Task: estimate the r²SCAN result for PdMoHf2 (P4/mmm).
Answer: heat of formation -0.45 eV/atom

Task: estimate the DFT-LDA result for GaRhRuTa (F-43m).
Answer: heat of formation -0.51 eV/atom

Task: estimate the HSE result for CuRuZr4 (Cmmm).
Answer: heat of formation -0.32 eV/atom

Q: What does HSE give for TaHf3C4 (Pmmm) (remark: doubtful: it includes the strain energy of another functional's geometry)?
A: The heat of formation is -1.05 eV/atom.

Task: estimate the DFT-LDA result for Ga3In5N8 (Cm) (remark: doubtful: it includes the strain energy of another functional's geometry).
Answer: heat of formation -0.54 eV/atom

Q: What does MACE-MPA-0 (machine-learned potential) give for SrBaCsO6I (R3)?
A: The heat of formation is -1.80 eV/atom.

Q: What does DFT-LDA give for TiSi2C3 (P3m1) (remark: doubtful: it includes the strain energy of another functional's geometry)?
A: The heat of formation is -0.12 eV/atom.

Q: What does GGA-PBEsol give for Pb2SnSe3 (P-3m1)?
A: The heat of formation is -0.51 eV/atom.

Task: estimate the r²SCAN result for Al3GaN3Sb (Cm).
Answer: heat of formation -0.58 eV/atom

Q: What does DFT-LDA give for InSeS2 (P1)?
A: The heat of formation is -0.34 eV/atom.

Q: What does MS-B86bl give for GaIn3Sb2As6 (P3m1) (remark: doubtful: it includes the strain energy of another functional's geometry)?
A: The heat of formation is -0.02 eV/atom.

Q: What does GGA-PBEsol give for Ca3BSbO3 (P63/mmc)?
A: The heat of formation is -2.42 eV/atom.

Task: estimate the PET-MAD-S 1.6 (machine-learned potential) result for GeTi3C3Sn (Amm2).
Answer: heat of formation 0.16 eV/atom

Q: What does r²SCAN give for PtIrMo6 (Pm-3)?
A: The heat of formation is -0.09 eV/atom.

Task: estimate the rev-vdW-DF2 result for SrI2 (strontium iodide) (R-3m).
Answer: heat of formation -2.03 eV/atom
Measurements on SrI2 (Pbca) find a formation enthalpy of -1.959 eV/atom (298 K).

Q: What does GGA-PBEsol give for Ge3Se4O2 (P1)?
A: The heat of formation is -0.59 eV/atom.

Q: What does MACE-MPA-0 (machine-learned potential) give for ZnLiNaSe2 (P3m1)?
A: The heat of formation is -1.01 eV/atom.

Q: What does r²SCAN give for TaLi2CsS4 (I-42m)?
A: The heat of formation is -1.40 eV/atom.

Q: What does DFT-LDA give for WSnZn2Mg2O8 (C2/m) (remark: doubtful: it includes the strain energy of another functional's geometry)?
A: The heat of formation is -2.24 eV/atom.

Task: estimate the GGA-PBEsol result for SnSi5 (P2/m).
Answer: heat of formation 0.08 eV/atom

Task: estimate the r2SCAN+rVV10 result for Ni6Co2FeMn (Pm).
Answer: heat of formation 0.01 eV/atom

Task: estimate the RPA@r2SCAN result for Ca2AsPS6 (R3) (remark: doubtful: it includes the strain energy of another functional's geometry).
Answer: heat of formation -1.16 eV/atom

Task: estimate the optB88-vdW result for Ga2In3As5 (R3m) (remark: doubtful: it includes the strain energy of another functional's geometry).
Answer: heat of formation -0.22 eV/atom

Q: What does r²SCAN give for GaIn3P2Sb2 (C2)?
A: The heat of formation is -0.29 eV/atom.